TaRuCoNi (F-43m) was studied in PBE+rVV10L, where its volume equals 13.5 Å³ per atom. ordered AlSb₀.₂As₀.₈ (R3m) was studied in MACE-MPA-0 (machine-learned potential), where its lowest optical phonon at the zone centre (negative if imaginary) equals 44.81 cm⁻¹. GaAl3P2As2 (Pm) was studied in PBEsol, where its mean electron mass equals 0.20 electron masses. Within PBEsol+U, RbKMnF₄ (I4mm) is found to have a net moment of 0.71 μB per atom. Within r²SCAN, WN₂ (P-6m2) (-1% uniaxial strain along [1-100]) is found to have a static permittivity of 13.3. ordered In₀.₂Ga₀.₈Sb (I-4) was studied in PBEsol0, where its calculated smallest direct gap equals 1.266 eV. Within PET-OMat-S (machine-learned potential), BaSc2ZrO6 (P4/mmm) (remark: without LO-TO splitting) is found to have a top optical phonon of 806 cm⁻¹. Within PET-OMAD-S (machine-learned potential), Li2SnWO6 (P4/m) is found to have a bulk modulus of 144 GPa.